Simulation summary

formula; symmetry; case; functional; remark; smallest-magnitude principal value of the ¹⁷O hyperfine tensor [MHz]; ¹⁷O HFC principal value Aii (second largest in magnitude) [MHz]; oxygen-17 hyperfine interaction tensor eigenvalue farthest from zero [MHz]; core-polarisation term of the isotropic ¹⁷O HFCC [MHz]
monoclinic HfO2; P21/c; F on O's site next to Y on Hf's site, charge +1, spin 1/2, on the O site with 3 Hf at a mean 2.08 Å, about C1 symmetry, nucleus: O with 2 Hf at 2.13 to 2.15 Å and 1 Y at 2.40 Å, with the most spin; DFT-HSE06; -; 64.8; 65.3; -271; 95.3
ordered Hf0.5Zr0.5O2; Pc; Sr_Hf–Ta_Hf pair, polar orthorhombic phase, Hf and Zr in alternate (001) planes, charge 0, spin 1/2, about C1 symmetry, nucleus: O with 1 O at 2.08 Å, 2 Zr at 2.20 to 2.33 Å and 2 Hf at 2.21 to 2.24 Å, 2.08 Å from the atom with the most spin; DFT-HSE06; this charge is never the stable one; -15.4; -15.9; -193; 50.5